the reaction Ir(EtCp)(cod)* → Ir(cyclo[C(CH2CH2)CHCHCHCH])(cod)* + H* on Ir(100) (cod: 1,5-cyclooctadiene) was studied in RPBE//rev-vdW-DF2 (remark: the reactant is unbound in this method, so this means little), where its activation energy (E_a) relative to the adsorbed reactant state equals 0.83 eV.

SiH(CH₃)₃(ads) → Si(CH₃)₃(ads) + H(ads) on Ru(0001) at a Cl precoverage of 5.9 nm⁻² (supercell area of 1.02 nm²) was studied in r2SCAN+rVV10//rev-vdW-DF2 (remark: the same calculation in rev-vdW-DF2 missed its lab check on clean surfaces' barriers), where its activation energy (E_a) relative to the adsorbed reactant state equals 0.19 eV.

Within rev-vdW-DF2, the reaction Al(CH3CH(CH2)CH3)(Cp)* → Al(CH3CH(CH2)CH3)* + (Cp)* on Al/Cu-terminated θ-CuAl2(101) (remark: this method missed its lab check) is found to have an activation energy (E_a) relative to the adsorbed reactant state of 0.24 eV.

Within rev-vdW-DF2, the reaction Rh(Me-amd)(CO)2* → Rh(CH3NC(CH3)NCH2)(CO)2* + H* on Rh(111) precovered with 6.4 CH3 per nm² (1.57 nm² cell, Me-amd: N,N'-dimethylacetamidinate) (remark: this method missed its lab check on clean surfaces' barriers) is found to have an activation energy (E_a) relative to the adsorbed reactant state of 0.94 eV and a transition-state destabilization relative to the clean surface, both energies referenced to the gas (positive = less stable) of 1.30 eV.